DFT results

compound & symmetry & case & method & remark & result \\
\hline
elemental silicon (Si) & - & gold-lithium pair ($\mathrm{Au_{Si}}$–$\mathrm{Li_{i}}$), charge -2, atom: Au with 4 Si at 2.33 to 2.40 Å and 1 Li at 2.40 Å, part of the defect & r2SCAN ΔSCF & such values missed their lab check, which had only other elements; the reference defect: the ground state's spin is unsure; one k-point can split like atoms by about 0.3 eV; the frozen core may make Au's shifts too large; less sure, as charge may have moved towards the hole & Au 4f XPS chemical shift vs. Au on the Si site (q = -1) -0.88 eV; final-state relaxation contribution to the Au 4f BE shift (reference: Au on the Si sublattice at charge -1) 0.02 eV \\
amorphous InGaO_x (In/Ga = 1/2) & - & Ga atom (bonded to 6 O; to 5 O without the defect; 2.91 Å from the defect) at interstitial H (charge -1; as a hydroxyl; nearest metals In at 2.5 Å, In at 2.5 Å, In at 2.5 Å, Ga at 2.9 Å and Ga at 3.1 Å) & DFT (r2SCAN) & not checked against measurements; a learned potential made the glass; metals trap two of the electrons, and in HSE06 such forms are almost never as stable as charge +1; includes a lasting rearrangement of the glass; without the cell's charged background, about 0.2 eV higher per unit of positive charge; with the core hole its sign may differ & Ga 1s XPS binding energy shift (initial-state approximation) referenced to the mean of all Ga sites in the defect-free film -0.08 eV; initial-state Ga 1s core-level binding energy shift relative to the same atom in the defect-free structure 0.13 eV \\
[Sc(C$_5$H$_7$O$_2$)(OH)(H$_2$O)$_3$]⁺ in aqueous solution & - & octahedral, singlet, ligand bound by 2 carbonyl O; ligand, in any protonation state: acetylacetonate & ωB97M-V/SMD//B3LYP-D4 with 12 explicit outer waters & - & net IAO charge on the outer-sphere waters 0.28 e \\
I:CdSe in the wurtzite (P6₃mc) structure at [I] = 4.9×10²⁰ cm⁻³, i.e. 2.78% of the Se sites & - & neutral dopants in a periodic supercell, lattice constants fixed at the undoped r2SCAN+rVV10 values, without SOC & TASK on r2SCAN geometries & the same calculation in HSE06 missed its lab check & Moss–Burstein shift from rigid-band filling of the pure host to the same electron concentration 1.101 eV; optical effective mass for the same electron doping modeled by a rigid Fermi-level shift in the undoped host 0.341 m_e; unscreened plasma frequency ħω_p (rigid-band model of the undoped host, same electron density) 1.41 eV \\
N5 Ta4 & I4/m & oxygen at an interstitial site ($\mathrm{O_{i}}$), O$_2$ partial pressure of 1 bar, provided no compound precipitates & DFT (r2SCAN) & not checked against measurements & log₁₀ c$_{eq}$ (dissolved O atoms per host atom, T = 100 °C) -13.3; log₁₀ c$_{eq}$ (dissolved O atoms per host atom, T = 400 °C) -9.7; log₁₀ c$_{eq}$ (dissolved O atoms per host atom, T = 800 °C) -7.9 \\
BPSG dielectric containing three boron and two phosphorus atoms per 14 silicon atoms (represented by Si$_{28}$B$_6$P$_4$O$_{75}$) & - & reaction P=O + H2 → P(H)-OH of one molecule with one P=O bond, at one 1.46 Å bond picked for a low transition state, with the attacked P bonded to O at 1.46, O at 1.55, O at 1.57 and O at 1.57 Å, and the double bond's O to 1 P & PBE0-D3(BJ) on r2SCAN+rVV10 geometries & the glass is a bond-switching model & theoretical electronic gap of the cell at k = 0 before the gas molecule enters 7.81 eV; theoretical Γ–Γ gap of the periodic cell at the reactant-complex geometry 7.84 eV; theoretical Γ-point electronic gap of the cell in the reaction's final state 7.80 eV \\
TaCl$_5$ on the bare (111) surface of bixbyite In$_2$O$_3$ & - & undissociated, 0.56 molecules/nm² & r2SCAN+rVV10 & partly dissociated, with a bond stretched by over 18%; at best metastable, as a reacted form is lower in r2SCAN+rVV10 & d$_{min}$(Cl_ads-In_surf) 2.60 angstrom; d$_{min}$(Ta_ads-O_surf) 1.93 angstrom; largest Ta-Cl bond length change, adsorbed minus free molecule 0.508 angstrom \\
ruthenium monosilicide (RuSi) & Pm-3m & self-supporting film (orientation (110), thickness 1.86 nm), 9-layer slab & RPBE on rescaled r2SCAN geometries & this method missed its lab check on elements' work functions & workfunction ϕ 4.80 eV \\
baddeleyite-type hafnium(IV) oxide & - & nitrogen-niobium pair ($\mathrm{N_{O}}$–$\mathrm{Nb_{Hf}}$), lowest-energy configuration for each charge state & DFT (r2SCAN) & the pair may not be bound; the supercell may bias an open shell's anisotropy; not checked against measurements & algebraically smallest eigenvalue of P$_{ij}$, the elastic dipole tensor, in the -2 charge state with E$_F$ at the valence-band edge (positive if the crystal expands) 2.5 eV; intermediate principal value of the force dipole tensor (elastic dipole, positive for dilation of the crystal) in the -2 charge state, E$_F$ at the valence band top 4.0 eV; largest principal value of the elastic dipole tensor in charge state -2 with the Fermi level at the VBM (positive for lattice expansion) 13.2 eV \\
gas-phase ligand exchange YCp3 + Al(CH3)3 → Y(CH3)Cp2 + Al(CH3)2Cp & - & - & PBE0-D3(BJ)//ωB97X-D3(BJ) & not checked against measurements & enthalpy of reaction at 298 K 114.9 kJ/mol \\
amorphous GaZnO_x (Ga/Zn = 1/2) & - & 12 O atoms (those within 4 Å of the defect) at an O vacancy holding one H (charge +1; as H on metal; the missing O was bonded to 1 Ga and 3 Zn; nearest metals Zn at 1.7 Å, Zn at 2.3 Å, Zn at 2.5 Å, Zn at 2.6 Å and Ga at 3.3 Å) & DFT (r2SCAN) & not checked against measurements; a learned potential made the glass; includes a lasting rearrangement of the glass; without the cell's charged background, about 0.2 eV higher per unit of positive charge & initial-state ⟨E$_B$(defect) − E$_B$(no defect)⟩ for the O 1s level of the same atoms 0.25 eV \\
Rh(CH2CHCH2)(CO) adsorbed on Si-terminated MnP-type RhSi(011) (axes b < a < c) precovered with 6.3 Cl per nm² & - & 1.58 nm² cell & rev-vdW-DF2 & - & d$_{min}$(Rh–Si), adsorbate Rh to surface Si 2.38 angstrom; shortest rhodium-rhodium bond from adsorbate to surface 2.73 angstrom; d$_{min}$(C–Rh), adsorbate C to surface Rh 2.03 angstrom; max. Rh-C bond length (adsorbate) 2.25 angstrom; longest C-C bond length in the adsorbate 1.42 angstrom; C–O bond length in the adsorbate 1.17 angstrom \\
(0001) surface of α-quartz SiO$_2$ at 9.7 F nm⁻², after substitution of 0.7 O nm⁻² by 2 F apiece & - & removal of one surface atom as SiF4(g), 1.44 nm² surface cell & RPBE//r2SCAN+rVV10 & not checked against measurements; an upper bound & energy cost of removal at the easiest site found, with any ligands abstracted from the surface 1.64 eV \\
MoSi2 & I4/mmm & interstitial P, another low site, P next to 4 Si and 3 Mo, host Si displaced off the lattice sites, 0.73 Å from the nearest ideal Si site & RPBE on rescaled r2SCAN geometries & not checked against measurements & E − E$_{ref}$ (no ZPE, ref. = most stable site in r2SCAN, with P adjacent to 4 Si + 4 Mo) 0.06 eV \\
gas-phase dissociative electron attachment e⁻ + Pd(OH)(Me-amd) → Pd(Me-amd)⁻ (rearranged) + OH & - & Me-amd: N,N'-dimethylacetamidinato & PBE0-D3(BJ)//ωB97X-D3(BJ) & not checked against measurements & 0 K thermochemical threshold energy 1.76 eV \\
quartz-type germanium(IV) oxide & - & aluminum-nitrogen pair ($\mathrm{Al_{Ge}}$–$\mathrm{N_{O}}$), lowest-energy configuration for each charge state & DD-r2SCAN & the pair may not be bound; not checked against measurements & V$_{rel}$ (q = -1, E$_F$ = VBM) 4.9 Å³; relaxation volume of the defect with charge -1, electron chemical potential at the CBM -2.7 Å³ \\